Simulation summary

Compound & Symmetry & Method & Volume [Å3/atom] \\
\hline
W$_4$FeSi$_2$B & I4/mcm & r2SCAN & 13 \\
AuNbI$_6$ & R$\bar{3}$ & r2SCAN & 36 \\